cubic Sc2O3 (Ia-3), N on O's site next to a vacancy of O, charge +1 / r2SCAN / q<sub>Bader</sub>(Sc) for one atom 1.7 Å from the defect center 1.93 e / average net Bader charge of 2 scandium atoms at a distance of 2.8 Å from the defect centre 2.04 e / q<sub>Bader</sub>(Sc) for one atom 2.9 Å from the defect center 2.03 e / q<sub>Bader</sub>(Sc) for one atom 3.0 Å from the defect center 2.03 e / q<sub>Bader</sub>(O) for one atom 3.0 Å from the defect center -1.41 e / q<sub>Bader</sub>(O) for one atom 3.1 Å from the defect center -1.41 e